Calculated properties

| Formula | Space group | System | Method | Result |
|---|---|---|---|---|
| MgTiZn2 | Fm-3m, no. 225 | (110)-oriented surface, 11.1 Å thick layer | DFT-LDA | E_vac − E_F 4.53 eV |
| Rb3HCl2 | P-3m1 | (10-10) surface, 11.7 Å film | r2SCAN meta-GGA | surface formation energy 0.31 J/m^2 |